PO adsorbed on Si-terminated MnP-type RhSi(011) (axes b < a < c) | RPBE//rev-vdW-DF2 (remark: the same calculation in rev-vdW-DF2 missed its lab check) | E_f [H₂O(g)/PH₃(g)/H₂(g) reference] -0.83 eV
*CF₃C(O)CHC(CF)O → *CC(O)CHC(CF₃)O + *F over Ru(0001) | optB88-vdW//rev-vdW-DF2 (remark: not checked against measurements) | surface reaction energy ΔE, each adsorbate in its own cell -0.74 eV
the reaction SiCl3N(CH3)2* → SiCl2N(CH3)2* + Cl* on Si-terminated PtSi(011) (axes b < a < c) | rev-vdW-DF2 (remark: this method missed its lab check) | activation energy (Ea) relative to the adsorbed reactant state 0.55 eV | transition-state energy relative to the gas-phase reactant -0.35 eV
rhodium diselenide in Pnma, r2SCAN structure, axes b < c < a | r2SCAN + Boltzmann transport with a constant mean free path (remark: this method missed its lab check; it has a gap, or nearly one, in some functional, so may be no metal; the bands' parts of the mean Hall coefficient nearly cancel, so unequal scattering could change even its sign) | ordinary low-field Hall coefficient RH for B ∥ a at 295 K (negative for electrons) -5.76 ×10⁻¹⁰ m³/C | ordinary Hall coefficient R0 at 295 K in a weak field parallel to b (negative for electron-like carriers) -66.0 ×10⁻¹⁰ m³/C | low-field ordinary Hall coefficient RH at 295 K for B ∥ c -14.5 ×10⁻¹⁰ m³/C | ordinary RH at 295 K (low-field limit, directional average, negative if electron-like) -28.8 ×10⁻¹⁰ m³/C
S on the Ni site at the (110) twin boundary in MnP-type NiSi, one solute atom per 0.68 nm² | r2SCAN meta-GGA (remark: not checked against measurements; the fracture surfaces are metastable) | solute-induced change in the work of separation per solute atom in the Rice-Wang model, lowest-energy site on either fracture surface (negative = embrittling) -4.33 eV | segregation-induced change in ideal work of fracture per unit area, solute at its most stable site on either fracture surface -1.02 J m⁻² | FS segregation energy of the solute from a substitutional site in bulk NiSi, minimum-energy site on either fracture surface (negative = bound) -4.92 eV
diamond cubic silicon in Fd-3m, pair made of a C interstitial defect and As on a lattice site, charge 0, spin 1/2, about Cs symmetry, nucleus: Si with 4 Si at 2.35 to 2.36 Å, 3.32 Å from the atom with the most spin, mean of 2 alike | HSE06 hybrid DFT (remark: sensitive to the k-mesh; the isotropic part lacks core polarization) | ²⁹Si isotropic hyperfine coupling constant -32.8 MHz | silicon-29 dipolar hyperfine coupling constant (A∥ − A_iso)/2 -4.23 MHz
gas-phase electron-impact dissociative ionization e + B₂Cl₄ → BCl₂BCl⁺ + Cl + 2e, parent molecule: diboron tetrachloride | PBE0-D3(BJ)//ωB97X-D3(BJ) (remark: not checked against measurements) | minimum energy thermochemically required for the reaction at 0 K 12.35 eV
near-surface C out-diffusion in Ta(110), 1.6 C atoms/nm², from its most stable site 2.15 to 4.3 Å deep to that up to 2.15 Å deep | BEEF-vdW on rescaled rev-vdW-DF2 geometries | overall activation energy (no ZPE) 1.93 eV
H-covered Si0.75Ge0.25(001)-2×1, strained to the lattice of Si (−1.0%), reaction Si2H6(g) + H* → SiH3* + SiH4(g) (exchange with a surface group; the molecule's Si atom gives one of its own H atoms to the leaving group, and takes the surface's) at a surface Si atom, 2.36 nm² cell | rev-vdW-DF2//r2SCAN+rVV10 (remark: not checked against measurements; one random arrangement of the alloy) | activation barrier relative to the adsorbed state 1.77 eV | saddle-point energy relative to the separated reactants 1.41 eV | reverse activation barrier measured from the adsorbed final state 1.89 eV | overall energy barrier including desorption (largest rise from any state to a later one) 1.77 eV
α-aluminum oxide, Al-site vanadium | HSE06 hybrid DFT | dNN(V–O) at q = -1 2.01 Å | V displacement from the ideal lattice site, charge state -1 0.00 Å
4-layer stack of InSe in AbbA BccB AbbA BccB stacking, sites lettered from the bottom, anions in capitals, in an applied vertical field D/ε0, positive upward, atoms held fixed | HSE06 on r2SCAN+rVV10 geometries (remark: not checked against measurements) | computed electronic band gap with a field of 0 V/nm applied 1.506 eV | computed electronic band gap with a field of 2 V/nm applied 1.226 eV
a-Al₂O₃ on a-InGa₃Zn₂O₈, Zn atom (bonded to 4 O at 1.88 to 2.02 Å; 5.1 Å into the amorphous InGa3Zn2O8 from the interface) in a stack | HSE06 ΔSCF (remark: atoms' shifts narrowly missed their lab check; one small model of the interface) | Zn 2p BE shift (reference: mean peak position inside the amorphous InGa₃Zn₂O₈ film) 0.05 eV
low-density amorphous InGaZnO₄ (4.75 g/cm³), Ga atom (neighbours O at 1.88, 1.92, 2.00 and 2.01 Å; H at 1.68 Å; nearest metal Zn at 2.77 Å; 1.68 Å from the defect) at interstitial H (charge -1; as H on metal; nearest metals Ga at 1.7 Å, Zn at 1.8 Å, Ga at 3.1 Å, In at 3.4 Å and In at 3.5 Å) | LAK on r2SCAN geometries (remark: such values missed their lab check; a learned potential made the glass; usually not the lowest form at this charge) | quadrupole interaction constant C_Q of the ⁷¹Ga nucleus 15.8 MHz | quadrupolar asymmetry parameter ηQ 0.22
a-InGaZnO (In:Ga:Zn = 2:2:1) with one O atom replaced by N, at an O site originally bonded to In at 2.10 Å, In at 2.11 Å, In at 2.16 Å, In at 2.65 Å, Fermi level at the conduction band minimum, against ½N2 and ½O2 | HSE06 hybrid DFT (remark: a learned potential made the glass; not checked against measurements, and a related check on crystals missed; a single hole may be bound too weakly; one site in one model) | E^f (q = 0) 4.70 eV
amorphous In-Ga-Zn oxide (In:Ga:Zn = 2:1:1), 12 non-hydroxyl O atoms (those within 4 Å of the defect) at interstitial H (charge -1; as a hydroxyl; nearest metals Ga at 2.4 Å, In at 2.7 Å, In at 2.9 Å, Zn at 2.9 Å and In at 3.1 Å) | r2SCAN meta-GGA (remark: not checked against measurements; a learned potential made the glass; the structure isn't a minimum in HSE06; it may ionize in a larger cell; metals trap two of the electrons, and in HSE06 such forms are almost never as stable as charge +1; includes a lasting rearrangement of the glass; without the cell's charged background, about 0.2 eV higher per unit of positive charge) | mean initial-state O 1s core-level shift (CLS) in binding energy vs. the same atoms without the defect -0.25 eV
free pair of neutral cobalt and bismuth atoms, lowest electronic state found, classical scattering by the repulsive part of the potential, Bi striking Co at rest, by laboratory energy | scalar-relativistic r2SCAN (remark: not checked against measurements) | nuclear stopping cross section per target atom at a projectile energy of 455 eV 742 eV Å² | nuclear stopping cross section per target atom at a projectile energy of 1364 eV 1430 eV Å² | nuclear stopping cross section per target atom at a projectile energy of 4546 eV 2650 eV Å² | nuclear stopping cross section per target atom at a projectile energy of 13638 eV 4400 eV Å²
perovskite-phase SrTiO₃, (110) film clamped to the lattice of SrMoO3, space group Cc, pseudocubic axes a ≤ b, single domain at 0 K and fixed strain | DFT-LDA (remark: the same calculation in r2SCAN+rVV10 missed its lab check; seems to include a switch that may be irreversible; the cell is polar, so this may be a frozen ferroelectric's response; omits the quantum motion that keeps real SrTiO3 non-polar) | ΔD/(ε0 ΔE) normal to the film between E = ±1 MV/cm 233 | induced out-of-plane polarisation at a field of 1 MV/cm, in the stiffer sense 12.24 μC/cm2 | electrostatic energy density stored at 1 MV/cm in the dielectrically stiffer direction along the film normal 5.06 J/cm³
bromine transfer from adsorbed SiBr₂CH₃ to the Si-terminated HfSi(210) surface (b < c < a setting) to form adsorbed SiBrCH₃ | rev-vdW-DF2 (remark: this method missed its lab check) | activation energy (Ea) relative to the adsorbed reactant state 0.07 eV
gaseous Mo(CO)3(NH3)⁺, doublet, cation of: amminetricarbonylmolybdenum | ωB97X-D3(BJ) | highest Hirshfeld spin population among the CO ligands 0.11 | Hirshfeld spin population of the ammine ligand 0.03
electron-attachment-induced PH₃ loss from gas-phase SnCl₄(PH₃) giving SnCl₄⁻ | r2SCAN-D4//ωB97X-D3(BJ) (remark: not checked against measurements) | minimum energy thermochemically required for the reaction at 0 K -2.45 eV
α-cristobalite SiO₂(101) with 4.9 ≡Si-OH per nm² (one OH per surface Si bearing it), etch step (*O)3SiH + H2O(g) → (*O)2SiH(OH) + *OH (H2O breaking the Si-O back bond), 1.63 nm² cell | rev-vdW-DF2//r2SCAN+rVV10 (remark: not checked against measurements) | pre-reaction adsorption energy, negative for a bound state -0.63 eV | reaction energy relative to the separated reactants 0.49 eV | best-site reaction energy, ΔEr, with the separated reactants as the zero of energy -0.11 eV
F-covered GaN(10-10) at a coverage of 18.3 F atoms/nm², starting from the clean surface, reaction HF(g) → F(surface) + 1/2 H2(g), 0.99 nm² cell | r2SCAN+rVV10 (remark: not checked against measurements; a rebuilt layer, which a real surface needn't reach) | integral reaction energy at this coverage, averaged from zero coverage -0.51 eV
bare Cu(111), NH3 adsorbed on a full inhibitor layer of acetylacetone (enol) (bound by Hacac → C5H7O2* + ½ H2; 2.7 per nm²), 1.48 nm² cell | optB88-vdW//r2SCAN+rVV10 (remark: r2SCAN+rVV10 missed its lab check on layers' densities and losses; includes a rearrangement of the surface) | energy of molecular adsorption, with negative values meaning bound -0.60 eV
Mo(110) (clean surface), Hf atom (bonded to 2 H and 8 C, and to 3 Mo of the surface) of intact adsorbed HfCp2Me2, coverage 0.89 per nm² | RPBE ΔSCF on r2SCAN+rVV10 geometries (remark: its lab check passed, but had no case like this; partly dissociated, with a bond stretched by over 18%; its calibration, in a metal, may not carry over; at best metastable, as a reacted form is lower; less sure for a transition metal in a compound) | EB(Hf 4f7/2) (EF = 0, calibrated to one experimental line) 15.17 eV
an isolated pair of neutral Ge and Xe atoms, lowest electronic state found, relative to the separate atoms | scalar-relativistic Hartree-Fock (remark: not checked against measurements) | interatomic potential at 1.3 Å 65.62 eV | interatomic potential at 1.4 Å 46.27 eV | interatomic potential at 1.5 Å 32.74 eV | interatomic potential at 1.6 Å 23.21 eV | interatomic potential at 1.8 Å 11.71 eV | interatomic potential at 2 Å 5.974 eV
In-Ga-Zn oxide (amorphous, 5:1:6 metal atomic ratio), O atom (bonded to 4 In; 3.07 Å from the defect) at interstitial H (charge -1; as a hydroxyl; nearest metals In at 2.2 Å, Zn at 2.4 Å, Zn at 2.5 Å, In at 2.5 Å and In at 2.9 Å) | LAK on r2SCAN geometries (remark: such values missed their lab check; a learned potential made the glass; metals trap two of the electrons, and in HSE06 such forms are almost never as stable as charge +1; includes a lasting rearrangement of the glass) | ¹⁷O quadrupole coupling C_Q (eQV_zz/h) 2.15 MHz
amorphous Ga₂O₃, Ga atom (neighbours O at 1.86, 1.93, 1.95, 1.96 and 2.00 Å; nearest metal Ga at 2.81 Å; 2.33 Å from the defect) at interstitial H (charge +1; as a hydroxyl; nearest metals Ga at 2.3 Å, Ga at 2.3 Å, Ga at 2.8 Å, Ga at 2.8 Å and Ga at 3.2 Å) | r2SCAN meta-GGA (remark: not checked against measurements; a learned potential made the glass; without the cell's charged background, about 0.2 eV higher per unit of positive charge; with the core hole its sign may differ) | ΔEB(Ga 1s, initial state) with respect to the pristine-film Ga average 0.54 eV | initial-state ΔBE(Ga 1s) vs. the same atom without the defect 0.64 eV
LaNi₄Si in Cmmm, r2SCAN structure, axes c < a < b | r2SCAN + Boltzmann transport with a constant relaxation time (remark: this method missed its lab check on Hall coefficients for a constant mean free path) | ordinary low-field Hall coefficient RH for B ∥ a at 295 K (negative for electrons) -0.148 ×10⁻¹⁰ m³/C | ordinary Hall coefficient R0 at 295 K in a weak field parallel to b (negative for electron-like carriers) 0.733 ×10⁻¹⁰ m³/C | low-field ordinary Hall coefficient RH at 295 K for B ∥ c -3.17 ×10⁻¹⁰ m³/C | ordinary RH at 295 K (low-field limit, directional average, negative if electron-like) -0.860 ×10⁻¹⁰ m³/C
a-SiC:H with 42 at.% H (modeled as Si₄₀C₄₄H₆₀), one He atom | r2SCAN on r2SCAN+rVV10 geometries (remark: not checked against measurements; the glass is a bond-switching model) | insertion energy at the most favorable site (from the gas phase, negative when bound, median across 5 cells) 0.04 eV
HF attack on an In(OH)₂(H₂O)-NHIn(OH)₂(H₂O) cluster representing InN with In–N bond rupture in aqueous medium, 3 further explicit waters, etchant at 1 mol/L, a path on which the metal first binds the new group | ωB97M-V/SMD//B3LYP-D4 (remark: this method missed its lab check; includes the metal's uptake of water; the metal may hold too few waters; forms with a further bridge, which can be much lower, were left out) | G(reactant complex) − G(separated reactants) at 25 °C -52.4 kJ/mol | first transition-state free energy referenced to the reactants at infinite separation (indium–fluorine bond formation, 25 °C) -35.0 kJ/mol | Gibbs free energy of the intermediate (bond intact, new non-water ligand on the metal) relative to the separated reactants at 25 °C -65.5 kJ/mol | ΔG‡ of the second TS (In–N scission with H transfer, 25 °C) measured from the separated reactants 12.2 kJ/mol | ΔG(separated reactants → product complex) at 25 °C -59.1 kJ/mol
ZrB₂(0001)/w-AlN(0001)/ZrB₂(0001) junction in short circuit with Zr termination of both electrodes, 8 cation planes thick, AlB2-type ZrB2 strained to fit the film, abrupt single-domain model | r2SCAN+rVV10 (remark: not checked against measurements) | out-of-plane polarisation at the film centre normalised to the bulk value 104 %
gaseous SiH3(OtBu), name: (tert-butoxy)silane | ωB97M-V//ωB97X-D3(BJ) | oxygen 2p content of the orbital vacated by vertical electron removal 54 % | carbon 2p content of the orbital vacated by vertical electron removal 22 % | hydrogen 1s content of the orbital vacated by vertical electron removal 20 % | r.m.s. radius of the orbital that loses an electron on vertical ionisation 1.8 Å